DFT results

| Formula | Symmetry | Case | Method | Result |
|---|---|---|---|---|
| Hf2Pd | #139 | - | PBEsol | density of electronic states g(E) within roughly 0.2 eV on either side of the Fermi level 0.601 states/eV per atom; mean Fermi velocity ⟨v_F⟩ 4.795 10⁵ m/s |
| LaPtSn | #187 | -1.2% (11-20) biaxial strain | HSEsol | density of electronic states g(E) within roughly 0.2 eV on either side of the Fermi level 0.311 states/eV per atom; mean Fermi velocity ⟨v_F⟩ 6.230 10⁵ m/s; E(ε) − E(0) 1.662 meV atom⁻¹; ⟨σ_∥⟩ (tension positive) -1.020 GPa |
| TaSi | I41md | - | SCAN | density of electronic states g(E) within roughly 0.2 eV on either side of the Fermi level 0.776 states/eV per atom; mean Fermi velocity ⟨v_F⟩ 2.533 10⁵ m/s |
| Zr3RuAl3Sn2 | #189 | - | optB88-vdW | density of electronic states g(E) within roughly 0.2 eV on either side of the Fermi level 0.617 states/eV per atom |